DFT results

crystal; symmetry; system; functional; remark; result
Na3HF2(001) surface; C2/m; d_slab = 12.7 Å; DFT (LDA); -; electron affinity (EA) 0.93 eV
Ga2AlAsSb2; Imm2; -; LAK; doubtful: it includes the strain energy of another functional's geometry; E_f -0.31 eV/atom